Calculated properties

HfO2 (amorphous, bare surface), tricarbonyl(trimethylenemethane)ruthenium adsorbed, 1.19 nm² cell | r2SCAN+rVV10 (remark: one patch of a glass that a learned potential made; the adsorbed molecule has a nearly broken bond) | minimum C(molecule)–Hf(surface) distance 2.41 Å | minimum Ru(molecule)–O(surface) distance 2.11 Å | minimum O(molecule)–Hf(surface) distance 2.40 Å | max. Δd/d_0 of the molecule's Ru-C bonds on adsorption 69 % | sum of the Bader net atomic charges over the adsorbed molecule -0.01 e